Calculated properties

Crystal, System, Functional, Remark, "Log10 of the net rate per site in s⁻¹, ignoring competing reactions (150 °C)", "Log10 of the net rate per site in s⁻¹, ignoring competing reactions (250 °C)", "Log10 of the net rate per site in s⁻¹, ignoring competing reactions (350 °C)", "Log10 of the net rate per site in s⁻¹, ignoring competing reactions (450 °C)"
"methylated a-SiO2 slab modeling SiOCH, bearing 2.8 Si-CH3 groups and 1.4 OH groups per nm²", "reaction OH* + PhPO3H2 → C6H6O3P* + H2O (PhPO3H2 = phenylphosphonic acid), 1.45 nm² cell, gas at 10 Pa", transition-state theory on optB88-vdW//r2SCAN+rVV10, r2SCAN+rVV10 missed its lab check on sticking probabilities; one patch of a glass that a learned potential made; the slab may have a lower form, -10.4, -6.3, -5.4, -4.9